| formula | space group | method | bulk modulus [GPa] | experimental value |
|---|---|---|---|---|
| CN$_2$Ti$_8$ | C2/m | DFT-r2SCAN | 167 | - |
| CdCu$_2$Se$_2$SiTe$_2$ | Fmm2 | r²SCAN+rVV10 | 62 | - |
| BaSn$_3$Sr | Cmcm | DFT-r2SCAN | 34 | - |
| Ba2ZnSc(BO3)3 | P-1 | DFT-r2SCAN | 82 | - |
| AgSnTe$_2$ | R$\bar{3}$m | r²SCAN+rVV10 | 60 | - |
| In4Se3S2 | C2/m | r²SCAN+rVV10 | 51 | - |
| Cs$_3$GeSe$_3$ | C2/c | r²SCAN+rVV10 | 15 | - |
| LaYS2F2 | P4mm | DFT-r2SCAN | 105 | - |
| Ba$_2$CaSb$_2$ | Ibam | r²SCAN+rVV10 | 30 | - |
| Ni$_4$RuZr | F$\bar{4}$3m | DFT-r2SCAN | 202 | - |
| CsAuBr6 | P-1 | r²SCAN+rVV10 | 13 | - |
| Bi$_4$NbTi$_4$ | I4/m | DFT-r2SCAN | 61 | - |
| Ba3InAlSi2 | Imm2 | DFT-r2SCAN | 37 | - |
| B$_2$NdOs$_2$ | Fddd | DFT-r2SCAN | 206 | - |
| CuHf$_2$Zn$_6$ | P$\bar{3}$m1 | DFT-r2SCAN | 117 | - |
| AlDy$_3$NiS$_7$ | P6$_3$ | DFT-r2SCAN | 70 | - |
| CoNiSi$_4$Y$_2$ | Amm2 | DFT-r2SCAN | 132 | - |
| Ba$_6$I$_3$SbTe$_2$ | C2/m | r²SCAN+rVV10 | 28 | - |
| B$_2$F$_8$Ni | C2/c | r²SCAN+U+rVV10 | 14 | - |
| Mg$_3$Pd | P6$_3$/mmc | DFT-r2SCAN | 64 | - |
| Hf$_3$Sn$_2$Ti$_4$ | C2/m | DFT-r2SCAN | 112 | - |
| Ca2PdGa3 | Cm | DFT-r2SCAN | 64 | - |
| PdPt$_2$Ti | P4/mmm | DFT-r2SCAN | 239 | - |
| Dy2O2S | P-3m1 | DFT-r2SCAN | 132 | - |
| Ca3Co2Si4O14 | Cm | r²SCAN+U | 78 | - |
| Cl$_4$Cs$_2$Cu | Pnma | r²SCAN+rVV10 | 17 | bulk modulus 15 GPa |
| AgRhZn$_6$ | Pmm2 | DFT-r2SCAN | 123 | - |
| B$_8$O | Pm | DFT-r2SCAN | 216 | - |
| BaDy$_2$O$_5$Pd | P4/mbm | DFT-r2SCAN | 150 | - |
| Ge$_2$IrNiY | P4/nmm | DFT-r2SCAN | 154 | - |
| Y2RhPd | Fm-3m | DFT-r2SCAN | 106 | - |
| Sr3P2O2S6 | P-3m1 | DFT-r2SCAN | 40 | - |